Calculated properties

We ran transition-state theory on HSE06-D3(BJ)//r2SCAN+rVV10 on tetrakis(ethylmethylamido)hafnium adsorbed on a full inhibitor layer of ethanol (bound by EtOH + OH* → C2H5O* + H2O; 5.9 per nm²) on amorphous HfO₂ film surface with an areal OH density of 6.7/nm² (1.19 nm² of surface per supercell) (remark: not checked against measurements; crowded by its periodic images; one patch of a glass that a learned potential made; with estimated vibrations) and found that its Arrhenius activation energy Ea,des for desorption of the intact molecule, T = 250 °C is 0.91 eV, its log10[k_des,mol (s⁻¹)] at 150 °C is 9.6, its log10[k_des,mol (s⁻¹)] at 250 °C is 11.7 and its log10[k_des,mol (s⁻¹)] at 350 °C is 13.1.